DFT results

Q: What does r²SCAN give for triclinic MnAl₃₁O₄₇F (P1, #1)?
A: The V/N is 8 Å³ per atom.

Task: estimate the r²SCAN+U+rVV10 result for triclinic Ni(NO₃)₂ (P1̄, #2).
Answer: magnetic moment per atom 0.2 Bohr magnetons per atom

Q: What does r²SCAN give for trigonal Ti₄Pt₂B₉ (P3m1, #156)?
A: The V/N is 9 Å³ per atom.

Task: estimate the r²SCAN result for Ba2NiO4 (I4/mmm).
Answer: shear modulus μ 48 GPa and elastic modulus 123 GPa

Q: What does r²SCAN give for L12 Fe₃Pt (Pm3̄m, #221)?
A: The crystal density is 11.45 g/cm^3, the energy relative to competing phases is 53 meV/atom, the cohesive energy is 5.07 eV atom⁻¹ and the total DOS at the Fermi energy is 0.93 per eV per atom.

Q: What does r²SCAN give for tetragonal Ni₃Be₂ (I4/mmm, #139)?
A: The incompressibility is 205 GPa.

Q: What does r²SCAN give for Na2Ba4(O2)5 (C2/m)?
A: The magnetic moment per atom is 0.0 Bohr magnetons per atom.

Q: What does r²SCAN give for trigonal Sc₇Zr₁₁HgB₃₄Bi (P3m1, #156)?
A: The average surface energy of the equilibrium crystal shape is 0.76 J/m², the Wulff area ratio A_{hkl}/A_total for the dominant form is 83 %, the flatness of the Wulff polyhedron is 9.56 and the elongation ratio of the Wulff shape is 1.